ωB97M-V//r²SCAN+rVV10 with a CCSD(T) cluster correction run on α-cristobalite SiO2(101) with 4.9 F per nm², etch step (*O)3SiF + F(g) → (*O)2SiF2 + *O• (F• breaking the Si-O back bond, from the Si side), 1.63 nm² cell (remark: this method missed its lab check on barriers; a barrierless path may exist; semilocal DFT tends to lower or remove radicals' barriers) finished: activation energy from the adsorbed state = 0.29 eV, energy of the TS referenced to the separated reactants = 0.34 eV, Eb,rev = 1.07 eV, overall barrier (largest rise from any state to a later one) = 0.34 eV